Calculated properties

Si on the Mo site at the tetragonal MoSi2(110)/TiN(001) coincidence interface, one antisite atom per 1.06 nm², matched at 6:12 surface cells, rotated by 1.7°, TiN strained by 2.7% and -3.8%; DFT (r2SCAN) (remark: not checked against measurements; an idealized interface, with no sites tried inside the TiN); free-surface segregation energy from a substitutional site in bulk MoSi2 (negative if bound) (antisite atom on the TiN fracture surface): -3.28 eV